Simulation summary

We ran HSE06 on a neutral Sn vacancy in a sheet of SnPtS2Se2 (36-atom cell, from the pure elements) and found that its defect formation energy is 3.66 eV.